At the DFT (LDA) level, CdHgZn2Se4 (space group P1, No. 1) shows a calculated energy of the lowest unoccupied state relative to the highest occupied state of 0.000 eV. According to DFT (r2SCAN), the (001) face of CsAgCl2 (space group Cmcm, No. 63) (8.3 Å film) has a conduction band minimum below the vacuum level of 2.3 eV. According to DFT (r2SCAN), neutral antisite Pd on the Se sublattice (3-fold site) in a sheet of Pd2Se3 (20-atom cell) has a conduction band minimum below the vacuum level of 4.7 eV. At the SOGGA level, a film with its surfaces parallel to the (110) planes of TiTaWAl (about 12 Å thick, with Ag for the outermost Al) shows a DOS near EF (about ±0.2 eV) of 0.730 states/eV per atom. At the hybrid DFT (HSE06) level, the (11-20) face of dititanium carbide (space group P-3m1, No. 164) (9.1 Å film) shows an electron work function of 3.3 eV. According to hybrid DFT (HSE06), the (010) surface of Rh5Al (space group Cmmm) (11.4 Å film) has a calculated energy gap of 0.0 eV. At the SevenNet-l3i5 (machine-learned potential) level, Nb2RhAu2 (space group Immm, No. 71) shows a frequency of the lowest Γ-point optical mode (negative values denote imaginary frequencies) of 38.96 1/cm. According to r²SCAN+rVV10, an As dopant on a S site (site 2 of 2) in Mo4S2SeTe5 (space group P3m1, No. 156) (1 in 6) has a unit-cell edge length a of 3.433 Å, a unit cell dimension c of 26.91 Å, a mean dopant–neighbour distance over the 3 closest atoms of 2.552 Å and a volumetric strain based on volume per atom of -0.426 %.